formula	case	functional	remark	O 1s binding energy shift without final-state effects, relative to the O average in the defect-free film [eV]	initial-state ΔBE(O 1s) vs. the same atom without the defect [eV]
a-InGaZnO4 obtained at a quenching rate of 3 K ps⁻¹	O atom (bonded to 1 Ga and 2 Zn; to 2 Ga and 2 Zn without the defect; 2.87 Å from the defect) at an O vacancy (charge +2; the missing O was bonded to 1 In, 1 Ga and 1 Zn; nearest metals Ga at 2.2 Å, In at 2.3 Å, Zn at 2.3 Å, Zn at 2.7 Å and Zn at 3.2 Å)	r2SCAN	not checked against measurements; a learned potential made the glass; without the cell's charged background, about 0.2 eV higher per unit of positive charge; with the core hole its sign may differ	-0.07	-0.06